Simulation summary

| Formula | Symmetry | System | Method | Remark | Surface energy per unit area [J m-2] |
|---|---|---|---|---|---|
| monoclinic vanadium antimonate | C2/c, No. 15 | (010) face | DFT-r2SCAN | perhaps lowered by a distortion | 0.16 |
| LaNiSn2 | Cmcm | (151) surface, no spin | DFT-r2SCAN | - | 1.01 |
| orthorhombic WIn₂O₄ | P2₁2₁2₁, No. 19 | (103) face | r2SCAN+rVV10 | perhaps lowered by a distortion | 0.41 |
| LiCa6LaTi8O24 | Pm | (100) surface | DFT-r2SCAN | - | 1.18 |
| tetragonal AlPd₂O₆ | P4₂/mnm, No. 136 | (210) face | DFT-r2SCAN | - | 1.53 |
| tetragonal InMg₇K₈OF₂₃ | P4mm, No. 99 | (100) face | r2SCAN+rVV10 | - | 0.69 |
| monoclinic Ba₁₂Sr₄Ca₇GeMo₈O₄₈ | Cm, No. 8 | (001) face | DFT-r2SCAN | perhaps lowered by a distortion | 0.85 |
| orthorhombic AlMoWTa | Pmmm, No. 47 | (110) face | DFT-r2SCAN | - | 2.83 |
| Pd5BiS2 | I4/mmm | (001) surface | r2SCAN+rVV10 | - | 0.27 |
| orthorhombic CuMgO₃H₃ | P2₁2₁2₁, No. 19 | (100) face | r2SCAN+U+rVV10 | - | 0.56 |
| monoclinic NbInZn₂N₄ | Pm, No. 6 | (101) face | r2SCAN+rVV10 | may be polar | 1.45 |
| monoclinic RbGa₄O₄H₃F₈ | Cm, No. 8 | (311̄) face | DFT-r2SCAN | - | 0.54 |